Formula, System, Theory, Remark, (-/2-) level relative to the valence band maximum [eV], Pressure coefficient of ε(-1/-2) − E_V [meV/GPa], Pressure coefficient of the depth of the (-1/-2) charge transition level below the conduction band edge [meV/GPa]
4H-silicon carbide, "complex of F at an interstitial site and a vanadium-for-Si substitution, charge-state-specific ground-state geometry", r2SCAN, not checked against measurements, 2.11, 13, -11